DFT results

formula & space group & case & theory & result \\
\hline
CaZn2Al2 & Cmme & Tl substituting for Al (5-fold site), 1 in 12 & r2SCAN+SOC & density of states within about 0.4 eV of the Fermi energy 0.319 states/eV per atom \\
La$_3$Cu$_4$In$_4$ & #217 & - & PBEsol & crystal density 7.646 g/cc; average nearest-neighbor distance 2.700 Å; a-axis length 7.889 Å; average distance between In and its 4 nearest neighbours 2.648 Å \\
NbMnCoGa & #216 & - & PBEsol & bulk elastic modulus 226 GPa \\
Hf$_2$Ti$_2$S$_5$Se$_3$ & #6 & Te-on-Se substitution (site 1 of 3), substitution level 1/6 & r2SCAN+D3(BJ) & a-axis length 6.199 Å; lattice constant b 3.582 Å; cell parameter along the c axis 12.06 Å; ⟨d$_{NN}$⟩ (dopant site, 3-fold coordination) 2.834 Å; ΔV$_{atom}$/V$_{atom}$ 2.222 % \\